Simulation summary

formula, system, theory, remark, ΔE per adsorbed HF with respect to the clean film (negative when adsorption is favored) [eV]
a free-standing (111) film of 5 cation layers cut from cubic P-43m ZrO2, with 1 HF taken up on each face per 45 Å² cell, r²SCAN+rVV10, "not checked against measurements; the film left that phase as it relaxed, and what it became depends on the search; the bare film was held to its symmetry", -2.444